TaZn2 (Fd-3m), +1% uniaxial strain along [111] / PET-OMat-S (machine-learned potential) / strain energy: 1.005 meV/atom / longitudinal stress in uniaxial tension (+) or compression (−): 2.116 GPa
vacancy-ordered double perovskite Rb2SnBr6 (Fm-3m), +1.5% biaxial strain in the (110) plane / r2SCAN / strain energy: 1.085 meV/atom / mean in-plane stress σ∥ (positive = tensile): 0.366 GPa
ordered Mg0.5Zn0.5S0.5Se0.5 (P3m1), (0001) biaxial strain, ε = +1% / MACE-MPA-0 (machine-learned potential) / strain energy: 1.483 meV/atom / mean in-plane stress σ∥ (positive = tensile): 0.995 GPa
ordered Sn0.25Ge0.75S (C2/m), (001) biaxial strain, ε = -3% / PBEsol / strain energy: 13.31 meV/atom / mean in-plane stress σ∥ (positive = tensile): -3.142 GPa